| compound | space group | case | method | result |
|---|---|---|---|---|
| Cs3(OH)3·2H2O | Amm2 | - | r2SCAN+rVV10 | static dielectric constant ε$_{0}$ 9.8 |
| NaBe$_{2}$F$_{5}$ | Cm, No. 8 | - | r2SCAN+rVV10 | atomic volume 11.0 Å³ per atom |
| Co2Ni | C2/c | - | r²SCAN | calculated energy band gap 0.00 eV |
| NaSc2I6 | P3 | - | r2SCAN+rVV10 | net magnetization 0.00 Bohr magnetons per atom |
| YFe$_{4}$B | P6/mmm, No. 191 | - | r²SCAN | ΔE$_{f}$ -0.16 eV per atom |
| LiTi2V2O6 | R-3 | - | r²SCAN | atomic volume 9.8 Å³ per atom |
| K$_{2}$MgTe$_{2}$ | Ibam, No. 72 | - | PBE | ΔE$_{f}$ -1.05 eV per atom |
| Yb$_{2}$OsRh$_{3}$B$_{4}$ | C2, No. 5 | NM calculation | r²SCAN | atomic volume 14.3 Å³ per atom |